Within one-shot HSE06 on r2SCAN+rVV10 orbitals and geometries, a free-standing (111) film of 6 cation layers cut from monoclinic (P21/c) HfO2 (bare, doped with 1 Si for Hf per 49 Å² cell, dopants in the middle layers) (remark: not checked against measurements) is found to have a Si solution energy E_sol (α-cristobalite as source, monoclinic HfO2 as by-product) of 2.417 eV per Si.